RhPb₂ in No. 140 by PET-OMAD-S (machine-learned potential) => energy of formation -0.08 eV per atom
CuCdScS3 in Cm by hybrid DFT (HSE06) (remark: without LO-TO splitting) => top optical phonon 376 cm⁻¹
BaHgIn₃ in No. 119 by DFT (PBEsol) => lowest optical phonon at the zone centre (negative if imaginary) 22.30 cm⁻¹
LaOsSi₃ in No. 107, under biaxial strain of -1% in the (001) plane by SCAN => volume 17.9 Å³ per atom